Calculated properties

triclinic C11H13BrN2O2S2 (P-1, No. 2)
functional: r2SCAN+rVV10
C 2p PDOS per atom integrated over occupied states: 2.7
occupied C 2p band centre relative to the VBM: -5.68 eV
H 1s PDOS per atom integrated over occupied states: 0.6
occupied H 1s band centre relative to the VBM: -5.95 eV
O 2p PDOS per atom integrated over occupied states: 4.1
occupied O 2p band centre relative to the VBM: -5.05 eV

trigonal Cl6 Na1 Pb1 Tl1 (P-31c, No. 163)
functional: r2SCAN+rVV10
Tl 6s PDOS per atom integrated over occupied states: 1.0
occupied Tl 6s band centre relative to the VBM: -6.03 eV
Tl 6p PDOS per atom integrated over occupied states: 1.3
Pb 6s PDOS per atom integrated over occupied states: 2.0
occupied Pb 6s band centre relative to the VBM: -5.55 eV
Pb 6p PDOS per atom integrated over occupied states: 1.2

AgFe3(SO4)2(OH)6 (R-3m)
functional: r2SCAN+U
S 3p PDOS per atom integrated over occupied states: 1.2
occupied S 3p band centre relative to the VBM: -6.99 eV
O 2p PDOS per atom integrated over occupied states: 5.0
occupied O 2p band centre relative to the VBM: -3.67 eV

tetragonal Ag1 In1 Sc2 (P4/mmm, No. 123)
functional: r²SCAN
In 5p PDOS per atom integrated over occupied states: 2.8
normalized first moment of the occupied In 5p projected density of states about EF: -2.37 eV